formula, case, theory, remark, result
CH3CH(CH3)NC(CH3)NC(CH3)CH3 on the mixed aluminum/nickel-terminated NiAl (110) surface, -, rev-vdW-DF2, -, zero-point energy change on adsorption 0.04 eV; net Bader charge on the adsorbate -1.17 e; work function change on adsorption (one adsorbate per 1.64 nm²) -0.91 eV; highest harmonic wavenumber of the adsorbate 3108 cm-1
gas-phase reaction IrCp(C2Me2)(CO) → IrCp(C2Me2) + CO, C2Me2: 2-butyne, ωB97M-V//PBE0-D3(BJ), not checked against measurements, bond dissociation enthalpy at 298 K 96.3 kJ/mol; Gibbs energy of reaction at 298 K and 1 bar 47 kJ/mol; Gibbs energy of reaction at 500 K and 1 bar 15 kJ/mol; Gibbs energy of reaction at 700 K and 1 bar -17 kJ/mol
pair of neutral Li and Xe atoms in vacuum, "lowest electronic state found, head-on collision, by centre-of-mass energy", scalar-relativistic MP2, not checked against measurements, distance of closest approach (at 1000 eV) 0.3427 Å; distance of closest approach (at 3000 eV) 0.208 Å
a shorted capacitor of tetragonal (P4mm) BaTiO3 (001) between SrO-ended SrRuO3(001) electrodes, "17 cation planes thick, ending in TiO2, cubic perovskite SrRuO3 strained to fit the film, abrupt single-domain model, with Hf in place of all the outermost cations at its top interface, polarized away from the top interface, planes counted from the interface that the polarization points away from", r2SCAN+rVV10, not checked against measurements, density of states at the Fermi level in cation plane 7 1.9e-06 per eV per cation; density of states at the Fermi level in cation plane 8 3.4e-08 per eV per cation; density of states at the Fermi level in cation plane 9 1.9e-06 per eV per cation; density of states at the Fermi level in cation plane 10 1.2e-07 per eV per cation; density of states at the Fermi level in cation plane 11 2.1e-05 per eV per cation; density of states at the Fermi level in cation plane 12 1.8e-06 per eV per cation
pseudomorphic Mo on a WS2 monolayer, 1 monolayer, r2SCAN+rVV10, -, work function 4.43 eV; shortest distance from the first layer to substrate S 2.31 Å; Bader charge per atom of the first layer 0.54 e; magnitude of the top layer's Hirshfeld spin moment per atom 0.00 μB; top layer's d-band centre relative to the Fermi level -0.40 eV
gas-phase reaction Al(CH3)2Cl → Al(CH3) + CH3Cl, -, RPBE//PBE0-D3(BJ), not checked against measurements, reaction enthalpy at 298 K 317.9 kJ/mol
amorphous InGaZnO4 of low density (4.75 g/cm³), "Ga atom (bonded to 4 O; 3.89 Å from the defect) at an O vacancy holding two H (charge +2; as one H on metal and a hydroxyl; the missing O was bonded to 2 In and 1 Ga; nearest metals Ga at 1.7 Å, In at 2.0 Å, In at 2.4 Å, Ga at 3.3 Å and Zn at 3.8 Å)", LAK on r2SCAN geometries, such values missed their lab check; a learned potential made the glass, quadrupole coupling C_Q of ⁷¹Ga 24.6 MHz
β-Si3N4(0001) with NH2 and NH coverages of 6.0 and 6.0 nm⁻², "band of the N-H stretch of NH bonded to two Si (one mode per cell) at the reacting site after the step N-H* + MoCl5 → N-MoCl4* + HCl, 1.5 nm² cell", PBEsol, not checked against measurements; the product may have lower forms, "infrared intensity (per cell, field normal to the surface) 24 km/mol"
8-formula-unit perovskite SrTiO3 cell containing 1 Sc in place of Ti and 1 H on interstitial sites, "lowest arrangement found, stress-free, space group P1, pseudocubic axes a ≤ b ≤ c", PBEsol on r2SCAN+rVV10 geometries, this method missed its lab check, optical permittivity along a 5.73; optical permittivity along b 5.61; optical permittivity along c 5.65
clean GaN(10-10) slab, "O atom (in ClMoO2; bonded to Mo, and to Ga of the surface) of the adsorbed product of the step MoO2Cl2 → MoO2Cl* + Cl*, coverage 1.01 per nm²", r2SCAN+rVV10, the product may have lower forms, bond length O-Mo 1.78 Å; bond length O-Ga (to the surface) 1.96 Å; height above the adsorbate-free surface's top heavy atom 1.6 Å
"Si(100)-(2×1), with one F on each dimer atom", "etch step F2(g) → F (on a further Ge and a further Si) + F (on a further Si), with the surface's Ge-Si parted (the first reaction of F2 near the Si-Ge back bond of (*Ge)SiF3; once the site has reacted with 2 F2; Ge in place of three of the site's Si neighbours), 1.18 nm² cell", r2SCAN+rVV10, not checked against measurements, adsorption energy before reaction (negative if bound) -0.17 eV; reaction energy (from the separated reactants to the product) -6.00 eV
N2(a) → 2 N(a) over Mo(110) predosed with F to 10.7 atoms/nm², 1.12 nm² cell, RPBE//rev-vdW-DF2, "the layer has a lower arrangement that the search missed; the layer rearranges into a higher form than its reference, and a lower one may exist; any barrier to entering the layer is left out", energy of the transition state relative to the gas-phase reactant 0.60 eV
the reaction AlH3(N(CH3)3)* → AlH3* + N(CH3)3* on Ir(111) precovered with 11.6 F per nm², 1.03 nm² cell, RPBE//rev-vdW-DF2, "only an estimate, as no saddle converged; the clean surface's value is doubtful", "energy of the transition state less that on the clean surface, both relative to the gas -1.16 eV"
amorphous indium zinc oxide with an atomic In:Zn ratio of 1:2, "Zn atom (neighbours O at 1.96, 2.04, 2.08 and 2.09 Å; H at 1.73 Å; nearest metal Zn at 2.60 Å; 1.73 Å from the defect) at interstitial H (charge -1; as H on metal; nearest metals Zn at 1.7 Å, Zn at 1.7 Å, Zn at 1.8 Å, Zn at 2.8 Å and In at 3.2 Å)", r2SCAN ΔSCF, "not checked against measurements; a learned potential made the glass; it may ionize in a larger cell; usually not the lowest form at this charge; without the cell's charged background, about 0.2 eV higher per unit of positive charge", core-level Zn 2p binding-energy shift (relative to its element's mean in the defect-free film) -0.35 eV
Ruddlesden-Popper Sr2TiO4 with 4 Sr replaced by Ca per 4 formula units, "lowest arrangement found, stress-free, space group P-421m, the ideal Ruddlesden-Popper cell's axes a ≤ b", LDA, the same calculation in PBEsol on the r2SCAN+rVV10 structure missed its lab check, optical permittivity along a 5.15; optical permittivity along b 5.15; optical permittivity along c 4.85
free-standing (110) slab of tetragonal (P42/nmc) Hf0.5Zr0.5O2 with 6 cation layers, "indexed on a 3.6 × 3.6 × 5.2 Å cell, Hf and Zr in alternate planes, with 1 × (O replaced by NH) on each face per 26 Å² cell", r2SCAN+rVV10, not checked against measurements; it may have no barrier to the lower form; only metastable, "mean cation Bader charge in cation layer 1 (counted from the surface, mean of both faces) 2.56 e; mean cation Bader charge in cation layer 2 (counted from the surface, mean of both faces) 2.67 e; mean cation Bader charge in cation layer 3 (counted from the surface, mean of both faces) 2.67 e"